{"compound": "tetragonal ScCoSi", "space_group": "P4/nmm, no. 129", "system": "on the lattice of LuCoSi", "method": "PET-OMat-S (machine-learned potential)", "remark": "without LO-TO splitting", "ω_max(Γ) [cm-1]": 345}
{"compound": "monoclinic PdNb₂S₄Se₂", "space_group": "C2/m, no. 12", "system": "-1% uniaxial strain along [010]", "method": "rVV10", "remark": "without LO-TO splitting", "ω_max(Γ) [cm-1]": 360}
{"compound": "antiperovskite Gd₃AlC", "method": "PBEsol", "remark": "without LO-TO splitting", "ω_max(Γ) [cm-1]": 256}
{"compound": "orthorhombic NiCuAl", "space_group": "Imma, no. 74", "method": "HSE06", "remark": "without LO-TO splitting", "ω_max(Γ) [cm-1]": 547}
{"compound": "GaNbO4", "space_group": "F-43m", "method": "PBEsol", "remark": "without LO-TO splitting", "ω_max(Γ) [cm-1]": 1015}
{"compound": "tetragonal SrZn₂GaSi", "space_group": "I4mm, no. 107", "system": "+0.8% uniaxial strain along [100]", "method": "r²SCAN", "remark": "without LO-TO splitting", "ω_max(Γ) [cm-1]": 313}
{"compound": "trigonal SrMgCu₂Si₂", "space_group": "P3̄m1, no. 164", "method": "PET-OMAD-S (machine-learned potential)", "remark": "without LO-TO splitting", "ω_max(Γ) [cm-1]": 303}
{"compound": "monoclinic MoP₂", "space_group": "C2/m, no. 12", "system": "at 12 GPa", "method": "PBEsol", "remark": "without LO-TO splitting", "ω_max(Γ) [cm-1]": 530}
{"compound": "tetragonal Ru₂AlGa", "space_group": "P4/mmm, no. 123", "method": "PET-OMat-S (machine-learned potential)", "remark": "without LO-TO splitting", "ω_max(Γ) [cm-1]": 316}
{"compound": "rhombohedral Y₂PtAl₃", "space_group": "R3̄m, no. 166", "method": "BEEF-vdW", "remark": "without LO-TO splitting", "ω_max(Γ) [cm-1]": 366}
{"compound": "Sn2Ge3C", "space_group": "Imm2", "method": "LDA", "remark": "without LO-TO splitting", "ω_max(Γ) [cm-1]": 641}
{"compound": "YCd2AsO6", "space_group": "R3", "method": "HSE06", "remark": "without LO-TO splitting", "ω_max(Γ) [cm-1]": 753}
{"compound": "NaTaO3", "space_group": "R-3", "method": "PBEsol", "remark": "without LO-TO splitting", "ω_max(Γ) [cm-1]": 781}
{"compound": "rhombohedral LaPdGaZn", "space_group": "R3m, no. 160", "method": "PBEsol", "remark": "without LO-TO splitting", "ω_max(Γ) [cm-1]": 206}
{"compound": "tetragonal BeZn₃S₄", "space_group": "P4̄m2, no. 115", "method": "PBEsol", "remark": "without LO-TO splitting", "ω_max(Γ) [cm-1]": 562}
{"compound": "Cs3H2F", "space_group": "Immm", "system": "at 1.5 GPa", "method": "r²SCAN", "remark": "without LO-TO splitting", "ω_max(Γ) [cm-1]": 683}